a 3-atom Al cluster on monolayer 1T-SnS2 by r²SCAN+rVV10 (remark: this method missed its lab check; reactions weren't searched for, so a lower one may exist) => energy of a form that breaks surface bonds, relative to the lowest intact form -5.23 eV
a 3-atom Fe cluster on Ti(0001) by GGA-PBEsol (remark: the slab's magnetism may be an artefact; the same calculation in r2SCAN+rVV10 missed its lab check; reactions weren't searched for, so a lower one may exist) => energy of a form that breaks surface bonds, relative to the lowest intact form -0.57 eV
2-atom Sb cluster on Si(100)-(2×1):H with one H on each dimer atom by r²SCAN+rVV10 (remark: this method missed its lab check; reactions weren't searched for, so a lower one may exist) => energy of a form that breaks surface bonds, relative to the lowest intact form -1.21 eV
Fe_4 cluster on the clean GaAs(110) surface by r²SCAN+rVV10 (remark: this method missed its lab check; reactions weren't searched for, so a lower one may exist) => energy of a form that breaks surface bonds, relative to the lowest intact form -0.46 eV
cluster of 4 iron atoms on a silanized, (101)-oriented α-cristobalite SiO2 substrate with 2.4 trimethylsilyloxy and 2.4 OH groups per square nanometre by r²SCAN+rVV10 (remark: this method missed its lab check; reactions weren't searched for, so a lower one may exist) => energy of a form that breaks surface bonds, relative to the lowest intact form -0.91 eV
a 5-atom W cluster on bare C54-TiSi2(001) by r²SCAN+rVV10 (remark: the thin slab distorts; the surface is metastable, as it has a lower form; this method missed its lab check; reactions weren't searched for, so a lower one may exist) => energy of a form that breaks surface bonds, relative to the lowest intact form -3.41 eV
Fe_6 on NH-terminated TiN(111), NH filling every site of the next N layer by r²SCAN+rVV10 (remark: an idealized termination; this method missed its lab check; reactions weren't searched for, so a lower one may exist) => energy of a form that breaks surface bonds, relative to the lowest intact form -2.17 eV